Computed values

Crystal; Space group; Theory; Calculated least direct gap [eV]; observed
TlLaCdSe3; R3m; HSE06; 1.91; -
Mn2CaAs2; P-3m1, #164; HSE06; 2.15; -
Na11Si6As5Te22; C2, #5; HSE06; 1.81; -
Pb2OF2; P42/mcm; HSE06; 3.99; -
MoMgBa2N4; P3_121, #152; HSE06; 3.36; -
BiCl3; Pnnm; HSE06; 3.81; -
Pb4Ca2Se3Br6; P-3m1, #164; HSE06; 1.36; -
rhombohedral bismuth telluride; -; HSE06; 0.75; smallest direct gap 0.18 eV